Computed values

Within r²SCAN+rVV10, at 300 K with vibrations, rhombohedral CdIn4Sb4S (R3m, #160) is found to have a vibrationally corrected r²SCAN volume at 300 K of 33.06 Å³ per atom. Within DFT (PBEsol), orthorhombic lanthanum monogermanide (Cmcm, #63) is found to have a K_0 of 67 GPa. tetragonal Ba2OTe (P4/nmm, #129) was studied in the Bethe-Salpeter equation (on r²SCAN's bands), where its BSE-calculated electron–hole binding energy of the lowest-lying spin-singlet exciton equals 0.193 eV, its ΔE_ST equals 8.1 meV, its energy difference ΔE between the first non-dark singlet state and the lowest singlet state equals 160 meV and its energy of the first bright exciton relative to the lowest singlet exciton equals 160 meV. Within r²SCAN+rVV10, cubic In7GaP8 (F-43m, #216) is found to have an atomic volume of 24.8 Å³ per atom. Within hybrid DFT (HSE06), rhombohedral Ba3W2O9 (R-3c, #167) is found to have a calculated electronic band gap of 5.13 eV. hexagonal Sc10In3Te3 (P-62m, #189) was studied in r²SCAN+rVV10, where its plasma frequency along the a axis equals 1.26 eV, its b-axis plasma energy ħω_p equals 1.26 eV, its plasma frequency for light polarized along c equals 1.84 eV and its largest principal plasma frequency equals 1.84 eV. Os2Al3 (I4/mmm) was studied in the Boltzmann equation for a metal (on r²SCAN's electron-phonon coupling, with PBEsol's spin-orbit correction), where its electron λ_mfp (300 K, r2SCAN, any SOC correction applied) equals 8.1 nm, its resistivity due to phonon scattering at 300 K, calculated with the r2SCAN functional and any correction for spin-orbit interaction equals 22.05 μΩ-cm, its r2SCAN square-wire resistivity ρ (w = 8 nm, T = 300 K, any SOC correction included) equals 29.7 μΩ-cm, its Drude relaxation time at 300 K (r2SCAN, with any spin-orbit correction) equals 15.4 fs, its ρ_max/ρ_min over directions (r2SCAN, SOC-corrected where applicable) equals 3.91 and its ρ_ph(300 K) along the best-conducting direction (r2SCAN, SOC-corrected where applicable) equals 16.58 μΩ-cm. Within r²SCAN+rVV10, Tm5Zn2Te2 (Cmce) (remark: 4f moments left out; the magnetic order is undecided) is found to have a maximum local magnetic moment of 0.06 μB, a magnetisation μ_0M of 0.04 T, a Fermi-level spin polarization magnitude of 42 % and an energy of the lowest non-ferromagnetic order relative to the ferromagnetic state of 1 meV per magnetic atom. Within a photodiode's simulation (drift-diffusion, with HSE06's gap and AMSET on r²SCAN's bands), orthorhombic lead tetroxide (Pbam, #55) is found to have a photodiode 3 dB bandwidth of 3.86 GHz, a product of 3 dB bandwidth and QE of 3.86 GHz, a saturation photocurrent density of 560.1 A/cm² and a photodiode quantum efficiency (QE) at 266 nm of 100 %. Within r²SCAN+U, harmonic, rhombohedral La2ZnNiO6 (R-3, #148) is found to have a lowest optical phonon frequency at Γ from r2SCAN+U (negative if imaginary) of 67 1/cm, a r2SCAN+U maximum zone-center phonon frequency without the nonanalytic correction of 659 1/cm, a min ω_ph(q) over cell-doubling q (r2SCAN+U, < 0 if imaginary) of 69 1/cm, a frequency of the most unstable phonon mode from r²SCAN+U (negative, or 0 if all modes are stable) of 0 1/cm, a phonon ω_max (r2SCAN+U) of 676 1/cm and a centroid of the r2SCAN+U phonon DOS of 317 1/cm. Within Boltzmann equation in r²SCAN+rVV10, chalcopyrite magnesium silicon phosphide is found to have a fractional contribution of intermode tunnelling to κ_ph at T = 300 K from the phonon Boltzmann equation in r2SCAN of 0.97 %, a lattice thermal conductivity anisotropy ratio κ_max/κ_min at 300 K (BTE, r2SCAN) of 1.05, a lattice contribution to the thermal conductivity along the least conducting axis at 300 K, calculated by solving the BTE with the r²SCAN functional of 24.68 W/mK, a mean relative phonon linewidth at 300 K (BTE, r2SCAN) of 0.59 % and a mean phonon thermal conductivity κ_ph at 300 K calculated using r2SCAN with van der Waals corrections of 25.5 W/mK. Within Boltzmann equation in r²SCAN, rhombohedral BaSrO2 (R-3m, #166) is found to have a fractional contribution of intermode tunnelling to κ_ph at T = 300 K from the phonon Boltzmann equation in r2SCAN of 5.76 %, a lattice thermal conductivity anisotropy ratio κ_max/κ_min at 300 K (BTE, r2SCAN) of 1.01, a lattice contribution to the thermal conductivity along the least conducting axis at 300 K, calculated by solving the BTE with the r²SCAN functional of 3.91 W/mK, a mean relative phonon linewidth at 300 K (BTE, r2SCAN) of 4.68 % and a directionally averaged lattice contribution to the thermal conductivity at 300 K (DFT, r2SCAN) of 3.93 W/mK. stannite Cu2HgGeTe4 was studied in r²SCAN+rVV10 (remark: without scattering by electrons), where its BTE-calculated LTC along the a axis at 300 K using r2SCAN equals 2.94 W/mK, its κ_L along b at 300 K (r2SCAN, phonon BTE) equals 2.94 W/mK, its lattice contribution to the c-axis thermal conductivity at 300 K from Boltzmann transport theory at the r2SCAN level equals 2.20 W/mK, its κ_L (avg., isotopically pure, 300 K, r2SCAN-BTE) equals 2.72 W/mK and its LTC in the direction of easiest heat flow at 300 K from the phonon Boltzmann equation at the r2SCAN level equals 2.94 W/mK. Within DFT (r2SCAN), MgCN2 (R-3m) is found to have a high-frequency dielectric constant ε_∞ (r2SCAN) of 3.22. Within G0W0 from r²SCAN, orthorhombic Nb3C2 (Fddd, #70) is found to have an inelastic lifetime τ of 2 eV electrons in the G0W0 approximation of 8.1 fs, a G0W0 electron inelastic scattering length at 2 eV of 2.3 nm, a G0W0 electron inelastic scattering length at 5 eV of 0.4 nm, a G0W0 hole lifetime at 2 eV of 6.0 fs and an inelastic mean free path (IMFP) of 2 eV holes from G₀W₀ of 1.1 nm. 1T-platinum ditelluride was studied in Eliashberg theory (on r²SCAN's linear response, with PBEsol's spin-orbit correction), where its λ × mean-squared phonon energy from r2SCAN (SOC correction included, if any) equals 67 meV² and its α²F-weighted log-average phonon energy from r2SCAN, including any correction for SOC equals 11.1 meV. Within DFT (PBEsol), the (110) surface of HfTi4Bi4 (I4/m) is found to have an E_vac − E_F of 4.13 eV. Within strained cells' stresses (r²SCAN+rVV10), tetragonal Tl2HgSnSe4 (I-42m, #121) is found to have a longitudinal elastic modulus (AMSET input) of 51 GPa. Within r²SCAN+U, Bi2NiO6 (P42/mnm) is found to have a formation energy from the elements of -1.06 eV per atom. Within DFT (r2SCAN), rhombohedral Ta4C3 (R3m, #160) is found to have a mass density of 14.67 g/cm3, a decomposition energy (negative if stable) of 59 meV per atom, an atomization energy per atom of 8.47 eV per atom and an electronic density of states at the Fermi level N(E_F) of 0.19 per eV per atom. Within Boltzmann equation in PET-OMat, on a structure that the potential relaxed and DFT didn't, rhombohedral Sc3VO6 (R-3, #148) (temperature: 300) (remark: without scattering by spins) is found to have an average κ_L at 300 K (MLIP, BTE) of 10.47 W/mK, a lattice contribution to the thermal conductivity at 300 K, maximum over all directions (Boltzmann transport, machine-learnt potential) of 10.61 W/mK, a smallest principal value of the MLIP-based BTE lattice thermal conductivity tensor at 300 K of 10.18 W/mK, a κ_L anisotropy (max/min) at 300 K from the phonon BTE with an ML potential of 1.04, an average isotopically pure lattice thermal conductivity at 300 K (BTE, machine-learning potential) of 10.47 W/mK and a phonon thermal conductivity along a at 300 K from the BTE with MLIP force constants of 10.61 W/mK. Within Boltzmann equation in r²SCAN, with Ba's mass set to 87.6, monoclinic BaCaCoN2 (C2/m, #12) (temperature: 300, mass of: Ba, mass: 87.6) (remark: without scattering by spins) is found to have an orientation-averaged phonon thermal conductivity at 300 K from the Boltzmann transport equation using r²SCAN and a modified mass for one element of 5.53 W/mK, a largest eigenvalue of κ_lat (r2SCAN, phonon BTE, T = 300 K, one element's mass altered) of 7.34 W/mK, a r2SCAN BTE phonon thermal conductivity κ_ph in the direction of poorest heat conduction at 300 K, with one element assigned a different mass of 3.75 W/mK, a κ_L,max/κ_L,min at 300 K (r²SCAN, BTE, mass of one element modified) of 1.96, an isotopically pure average lattice thermal conductivity at 300 K (r2SCAN, BTE, one element's mass changed) of 5.55 W/mK and a κ_L along a at 300 K (BTE, r2SCAN, one element's mass modified) of 7.32 W/mK. Within DFT (r2SCAN), monoclinic Dy3Sc2S7 (C2/m, #12) (remark: 4f levels left out) is found to have a calculated electronic band gap of 0.00 eV. NiAs-type NiBi (P63/mmc) was studied in DFT (r2SCAN), where its atomic volume equals 19.2 Å³ per atom. Within r²SCAN+rVV10, the (0001) rhombohedral Ba3ZnO4 surface (R-3c, #167) is found to have an ionization potential (IP) of 3.24 eV. Within DFT (r2SCAN), tetragonal Li2LaTa2O7 (I4/mmm, #139) (element: Ta) is found to have an average Ta 4f7/2 screening shift of -0.14 eV. Within DFT (r2SCAN), the (110) tetragonal Nb4MoMn surface (P4/mmm, #123) (spin-restricted) is found to have a surface formation energy of 2.54 J m-2. Within r²SCAN+rVV10, hexagonal Li3Zn2Sn4 (P6_3/mmc, #194) is found to have a formation energy from the elements of -0.28 eV per atom. orthorhombic sodium selenate (Fddd, #70) was studied in r²SCAN, on the structure from HSE06, where its high-frequency dielectric constant calculated with r2SCAN equals 2.34. Within r²SCAN+rVV10, the (101) surface of W2Si (Fddd) is found to have an E_vac − E_F of 4.68 eV. orthorhombic CdInSbTe (Pmm2, #25) was studied in HSEsol, where its magnetization M equals 0.00 Bohr magnetons per atom. Within r²SCAN+rVV10, rhombohedral In3S (R-3m, #166) is found to have a spectral bandwidth of optical hyperbolicity of 0.00 eV, a C* (CIE L*C*h) of 2, a CIELAB L* of 84, a colour coordinate a* of 2, a b* of -1 and a lowest principal plasma energy of 5.75 eV.